First-principles data

According to DFT-PBE, the (010) surface of RuGeO4 (space group Cmmm) (6.3 Å film) (remark: doubtful) has a work function Φ of 6.16 eV. At the MACE-MPA-0 (machine-learned potential) level, PtCu5 (space group C2/m) shows a GH of 53.17 GPa, a Young's modulus (Voigt–Reuss–Hill average) of 142.3 GPa, a νH of 0.338, a polycrystalline longitudinal sound velocity of 4.423 km s⁻¹, a shear sound speed (polycrystalline) of 2.186 km s⁻¹ and a Debye temperature ΘD from the average sound velocity of 312.7 K. According to DFT-r2SCAN, the Au₂O₃ (010) surface (space group Fdd2) (6.4 Å slab) has an average nearest-neighbor distance ⟨dNN⟩ of 1.970 angstrom, a height difference between the highest and lowest nuclei in the film of 5.211 angstrom and a closest atom–atom distance of 1.945 angstrom. According to HSE06@PBE, a 2D sheet of Sn₂SSe (space group Amm2) (2 monolayers) (remark: doubtful) has a calculated Eg (direct) of 1.279 eV. According to DFT-r2SCAN, the ScCu₂N₂I (112̄0) surface (space group P6̄m2) (4.8 Å slab) has a work function Φ of 4.79 eV. According to DFT-PBE, HfNiSi₂ (space group Pmn2₁) has a D(E) averaged from about 0.4 eV below to about 0.4 eV above EF of 0.306 states/eV per atom. According to vdW-DF-C09, a neutral W-on-Te antisite (site 5 of 6) in a sheet of WMo3Se2Te6 (24-atom cell) (remark: doubtful) has a work function Φ of 4.98 eV. At the RPBE level, PdSe2 (space group Pa-3) (remark: doubtful: it includes the strain energy of another functional's geometry) shows a formation energy of -0.09 eV/atom. At the DFT-PBE level, gamma′-AlCo₃ shows an atomic volume of 11.5 Å3/atom. According to PW91, RbNaTa4O12 (space group F-43m) has a D(E) averaged from about 0.4 eV below to about 0.4 eV above EF of 0.549 states/eV per atom. According to DFT-PBEsol, Cd incorporated on the Al sublattice (CdAl) (next to 10 Al and 2 Ni) in NiAl₃ (space group Cmmm) (on 1 of 24 sublattice sites) has a D(E) averaged from about 0.4 eV below to about 0.4 eV above EF of 0.432 states/eV per atom. At the vdW-DF-C09 level, the AgCuS (100) surface (space group Cmcm) (3.9 Å slab) shows an ionization potential of 5.39 eV.